Simulation summary

bare AlN(10-10) surface, surface N atom (bonded to H and 3 Al; level with the adsorbate-free surface's top heavy atom) beside reacted H2S (split into SH (on Al) and H (on N)), at a coverage of 1.08/nm²
functional: r2SCAN ΔSCF on r2SCAN+rVV10 geometries
remark: its lab check passed, but had no case like this; other products may be lower
binding energy E$_{b}$ of the nitrogen 1s level with respect to the vacuum level of the surface without adsorbates (calibrated to one measured line): 402.31 eV
ΔBE(N 1s) vs. the substrate peak: 1.20 eV
ΔBE_initial(N 1s) vs. substrate peak: 0.49 eV
final-state relaxation term in BE(N 1s) − BE(substrate N 1s): 0.71 eV

β-Si$_{3}$N$_{4}$(0001) slab terminated by 6.0 NH$_{2}$ and 6.0 NH per square nanometer of surface, N atom (in C6H23HfN6Ti; bonded to H, Ti and Hf; donating an H bond to N) of the adsorbed product of the step Hf-N-H* + Ti(NMe2)4 → Hf-N-Ti(NMe2)3* + HNMe2 (earlier: HfCl4 binds at N-H and loses Cl as HCl, then NH3 replaces the grafted group's Cl with NH2, releasing HCl (three times)), at a coverage of 0.67/nm²
functional: r2SCAN ΔSCF on r2SCAN+rVV10 geometries
remark: its lab check passed, but had no case like this; the product may have lower forms
binding energy E$_{b}$ of the nitrogen 1s level with respect to the vacuum level of the surface without adsorbates (calibrated to one measured line): 399.34 eV
ΔBE(N 1s) vs. the substrate peak: -1.08 eV
ΔBE_initial(N 1s) vs. substrate peak: -0.68 eV
final-state relaxation term in BE(N 1s) − BE(substrate N 1s): -0.40 eV

bare, unpassivated (-111) surface of the monoclinic polymorph of HfO$_{2}$, N atom (in C4H12NSi; bonded to H, C and Si, and to Hf of the surface) of reacted SiH2(NHtBu)2 (split into C4H12NSi (on Hf and O) and C4H10N (on Hf)), at a coverage of 0.76/nm²
functional: PBEsol ΔSCF on r2SCAN+rVV10 geometries
remark: its lab check passed, but had no case like this; other products may be lower
binding energy E$_{b}$ of the nitrogen 1s level with respect to the vacuum level of the surface without adsorbates (calibrated to one measured line): 404.65 eV

(101) surface of α-cristobalite SiO$_{2}$ with a single-silanol density of 4.9 nm⁻², N atom (in C4H12N2Sn; bonded to 2 C and Sn) of the adsorbed product of the step O-Sn(NMe2)3* + H → O-Sn(NMe2)2* + HNMe2 (earlier: Sn(NMe2)4 binds at O-H and loses NMe2 as HNMe2), at a coverage of 0.61/nm²
functional: r2SCAN ΔSCF on r2SCAN+rVV10 geometries
remark: its lab check passed, but had no case like this; the product may have lower forms; about the mean of a spin-split line
binding energy E$_{b}$ of the nitrogen 1s level with respect to the vacuum level of the surface without adsorbates (calibrated to one measured line): 403.54 eV

TiN(001)/amorphous Al$_{2}$O$_{3}$/TiN(001), N atom (bonded to 5 Ti at 2.08 to 2.27 Å and 1 Al at 2.25 Å; in the electrode's outer plane) in a stack
functional: PBEsol ΔSCF on r2SCAN geometries
remark: atoms' shifts narrowly missed their lab check; one small model of the interface; the stack has a lower, rebuilt form
N 1s BE (vs. E$_{F}$, calibrated to one measured line): 397.23 eV
ΔE$_{B}$(N 1s) relative to the mean line inside the electrode: -0.14 eV
initial-state ΔBE(N 1s) vs. mean line in the electrode interior: -0.12 eV
final-state contribution to the N 1s core-level shift relative to the mean line inside the electrode: -0.02 eV

Al$_{2}$O$_{3}$(0001) (α phase, clean surface), N atom (bonded to 3 C, and to Al of the surface) of intact adsorbed NMe3, at a coverage of 0.73/nm²
functional: HSE06 ΔSCF on r2SCAN+rVV10 geometries
binding energy E$_{b}$ of the nitrogen 1s level with respect to the vacuum level of the surface without adsorbates (calibrated to one measured line): 406.09 eV

pristine am-InGaZnO$_{4}$ surface, N atom (in C6H18N3Ti; bonded to 2 C and Ti, and to Zn of the surface; one of 2 alike) of reacted Ti(NMe2)4 (split into C6H18N3Ti (on O and Zn) and C2H6N (on Ga)), at a coverage of 0.86/nm²
functional: PBEsol ΔSCF on r2SCAN+rVV10 geometries
remark: its lab check passed, but had no case like this; one small patch, and a learned potential made the glass; other products may be lower
binding energy E$_{b}$ of the nitrogen 1s level with respect to the vacuum level of the surface without adsorbates (calibrated to one measured line): 404.74 eV

gaseous tris(N,N'-diisopropylformamidinato)indium (In(iPr-fmd)3), N atom (bonded to 2 C and In; one of 6 alike), molecule in isolation
functional: PBEsol ΔSCF on r2SCAN+rVV10 geometries
remark: its lab check passed, but lacked some of these elements
N 1s binding energy (referenced to the vacuum level, calibrated to one measured line): 402.86 eV
nitrogen 1s core-electron binding energy shift (ΔCEBE) from N bonded to 3 H in gaseous NH$_{3}$: -2.66 eV